| Crystal | Space group | System | Theory | Theoretical smallest direct gap [eV] |
|---|---|---|---|---|
| Mg2BN2Br | C2/c | (010) surface plane, t_film = 9.9 Å | DFT (PBEsol) | 2.316 |
| ScKO2 | P63/mmc | - | DFT (r2SCAN) | 4.794 |
| CdAs2 | P21/c | - | DFT (r2SCAN) | 0.221 |
| ordered GaSe0.5S0.5 | Pmn21 | - | r2SCAN+D3(BJ) | 1.733 |